{"formula": "gas-phase protolysis CuCl + (CH3)2NNH2 → Cu(CH3N(CH3)NH) + HCl", "xc": "CCSD(T)//ωB97X-D3(BJ)", "remark": "the same calculation in ωB97M-V missed its lab check on transition metals' reaction enthalpies", "enthalpy of reaction at 298 K [kJ mol⁻¹]": 104.3}